DFT results

Calculations on AuGaSb (No. 2) with r²SCAN yield a volume of 22.7 Å³ per atom.
With r²SCAN, we obtain for HfPd6Pt (P4/mmm) a mean imaginary part of the interband dielectric function from 800 to 2500 nm of 42.